1. CdSnWO$_6$ (No. 102): DFT (LDA) mean electron effective mass 0.73 m_e
2. Co$_4$Pd$_3$ (No. 156), iridium on the cobalt site ($\mathrm{Ir_{Co}}$) (site 2 of 8), 4.17% Ir: DFT (r2SCAN) density of states within about 0.4 eV of the Fermi level 0.840 states/eV per atom, spin polarisation near the Fermi level -66.88 %, net spin moment of the cell 51.47 μB, largest spin moment on one atom 2.177 μB
3. Ba$_6$Ge$_2$O (No. 14), fluorine on the oxygen site ($\mathrm{F_{O}}$), 1 in 4: DFT (r2SCAN) theoretical widest gap near the Fermi level 0.235 eV, theoretical gap between filled and empty levels 0.000 eV
4. Hf$_2$Ti$_3$CN$_4$ (No. 107): DFT (r2SCAN) density of states within about 0.2 eV of the Fermi level 0.372 states/eV per atom
5. Nb6CN2 (P-31m), (10-10) surface, 9.2 Å film: r2SCAN+SOC density of states within about 0.2 eV of the Fermi level 0.634 states/eV per atom
6. Mg$_4$W$_3$TeO$_{16}$ (No. 5): DFT (PBEsol) (remark: doubtful) hole mass (harmonic mean over directions) 4.631 m_e
7. WRuNi2 (I4/mmm): DFT (PBEsol) volume 12 Å³/atom
8. Ba2Au4Ga3Sb (C222): DFT (PBEsol) lattice constant a 6.640 Å, lattice constant b 6.670 Å, lattice constant c 10.44 Å